Simulation summary

When the (100) surface of ordered In$_{0.5}$Al$_{0.5}$N in Pna2$_{1}$, #33 (terminated by InN over Al) is calculated with r2SCAN meta-GGA, the outer atoms move out from slab middle (In) is -0.14 Å and the outer atoms move out from slab middle (N) is -0.07 Å.
We ran r2SCAN meta-GGA on a neutral Se vacancy defect (Vac$_{\mathrm{Se}}$) in SrZn(SeO$_{3}$)$_{2}$ in P2$_{1}$/c, #14 (lattice site 4e, (x, y, z) = (0.47, 0.5, 0.72), at the Se-rich chemical potential) (remark: ends as another defect, in which one O atom has moved into the empty site) and found that its formation energy is 4.78 eV.
When the (0001) surface of ZrNb$_{3}$Sn$_{2}$C$_{2}$ in P3m1, #156 (terminated by Zr over C) is calculated with r2SCAN meta-GGA, the work function is 4.45 eV.
We ran PBE0 on Sr on the Hf site (Sr$_{\mathrm{Hf}}$) in monoclinic HfO$_{2}$ in P2$_{1}$/c, #14 (remark: the host may rearrange around Sr_Hf(+1); the host may rearrange around Sr_Hf(0)) and found that its transition level above valence band (+1/0) is 0.97 eV.
When NbCoP in Pnma is calculated with r2SCAN meta-GGA, the magnetic moment is 0.25 μB/atom.
We ran r2SCAN meta-GGA on the (011) surface of NaLiCO3 in P1 (ending in Li over Li and O, from the bulk band edges) and found that its ionization potential is 5.34 eV.
We ran HSE06 hybrid DFT on the O self-interstitial (O$_{\mathrm{i}}$) in scheelite-type BaWO$_{4}$ and found that its transition level above valence band (0/-1) is 3.28 eV, its transition level below conduction band (0/-1) is 3.04 eV, its transition level above valence band (-1/-2) is 3.35 eV and its transition level below conduction band (-1/-2) is 2.97 eV.
We ran r2SCAN+rVV10 with HSE06 band edges on a Sb vacancy defect (Vac$_{\mathrm{Sb}}$) in rhombohedral SbI$_{3}$ in R$\bar{3}$, #148 (remark: further charges may be stable) and found that its emission width at 300 K (electron capture at charge -2) is 0.47 eV.
We ran r2SCAN+rVV10 with HSE06 band edges on F on the Cl site (F$_{\mathrm{Cl}}$) in BaPtCl$_{6}$ in C2/c, #15 (Wyckoff position 8f (0.2, 0.49, 0.5), chemical potentials set by the host's decomposition products) (remark: further charges may be stable) and found that its formation energy with Fermi level at valence band top (charge 0) is 0.67 eV.
We ran r2SCAN with HSE06 band edges on N on the Se site (N$_{\mathrm{Se}}$) in CuAl$_{3}$As$_{2}$Se$_{2}$ in P$\bar{4}$m2, #115 (remark: further charges may be stable) and found that its transition level above valence band (0/-1) is 0.58 eV and its transition level below conduction band (0/-1) is 1.45 eV.
When Ba on the Rb site (Ba$_{\mathrm{Rb}}$) in Rb$_{2}$Pt$_{3}$S$_{4}$ in Fmmm, #69 is calculated with DD-RSH-CAM (remark: further charges may be stable), the transition level above valence band (+1/0) is 2.60 eV and the transition level below conduction band (+1/0) is 0.43 eV.
When the (101) surface of AgMg$_{2}$GaS$_{4}$ in I$\bar{4}$2m, #121 (terminated by half a layer of Ag over S) is calculated with r2SCAN meta-GGA, the outer atoms move out from slab middle (Ag) is -0.89 Å.